Calculated properties

compound & symmetry & system & method & remark & result \\
\hline
MoCr2InB4 & #47 & - & PET-OMat-S (machine-learned potential) & without LO-TO splitting & highest Γ-point phonon frequency 852 cm-1 \\
Sr3CaAu6Ag2 & #22 & at a pressure of 1 GPa & GAM & - & N(E) within ~0.4 eV of EF 0.335 states/eV per atom \\
RuFe2Al3 & P4/mmm & - & SevenNet-l3i5 (machine-learned potential) & without LO-TO splitting & highest Γ-point phonon frequency 349 cm-1 \\
P2-NaCoO2 & #194 & strained +1.5% in shear between [1-100] and [0001] & DFT (PBEsol) & doubtful & directionally averaged hole effective mass (harmonic mean) 4.428 m0 \\
Sc3Ag3Te2Se4 & #12 & strained +2.25% in shear between [001] and [010] & DFT (PBEsol) & - & strain energy 0.679 meV atom⁻¹; τ_shear 0.437 GPa \\
Ti4Cu3 & #139 & - & DFT (PBEsol) & - & N(E) within ~0.2 eV of EF 0.620 states/eV per atom \\
CuC2N3 & #63 & +2% [001] uniaxial strain & rev-vdW-DF2 & - & strain energy 1.290 meV atom⁻¹; σ (uniaxial, tension positive) 1.899 GPa \\
Sn4TeS7 & #156 & (0001) in-plane biaxial strain of +3%, no out-of-plane cell relaxation & DFT-LDA & - & directionally averaged hole effective mass (harmonic mean) 0.329 m0; strain energy 19.13 meV atom⁻¹; average in-plane stress (tensile positive) 4.181 GPa \\
Ca2Al2S5 & #164 & - & HLE16 & - & directionally averaged hole effective mass (harmonic mean) 1.058 m0 \\
Pd8AuGe2 & #12 & +3% (001) biaxial strain & DFT (PBEsol) & - & N(E) within ~0.4 eV of EF 0.502 states/eV per atom; strain energy 16.73 meV atom⁻¹; average in-plane stress (tensile positive) 5.629 GPa \\
orthorhombic CrB & - & - & r²SCAN+rVV10 & - & N(E) within ~0.2 eV of EF 0.599 states/eV per atom; average electron speed at the Fermi level 3.635 10⁵ m/s \\
CS2 & #64 & at a pressure of 4 GPa & r²SCAN+D3(BJ) & - & cell volume per atom 20 Å3/atom \\